Simulation summary

SnTeS4, neutral Te-on-S antisite (next to 1 Sn and 2 Te) in a sheet, 36-atom cell by HISS+SOC (remark: doubtful) -> ionization energy 6.54 eV
Mn3PtS8 (R-3m), isolated sheet, 2 layers by rVV10 -> cleavage energy 0.42 J/m2